## product adduct in the gas-phase ligand-exchange reaction of SiH2Br2 with AlH3 to give SiH3Br and AlH2Br, spin singlet
ωB97X-D3(BJ) results
Al-Br distance (bond that the reaction forms): 2.29 Å
Al-Br Mayer bond order (bond that the reaction forms): 1.02

## transition state of the gas-phase ligand exchange BBr3 + Al(N(CH3)2)3 → BBr2N(CH3)2 + Al(N(CH3)2)2Br, step 2 of the 2-step path with 2S+1 = 1
ωB97X-D3(BJ) results
Al-Br distance (bond that the reaction forms): 2.36 Å
Al-Br Mayer bond order (bond that the reaction forms): 0.83